| Crystal | Space group | Method | Magnetic moment [μB per atom] |
|---|---|---|---|
| Y2Sn2Te | Amm2 | r2SCAN | 0.00 |
| Zr6AlGe | P-1 | r2SCAN | 0.00 |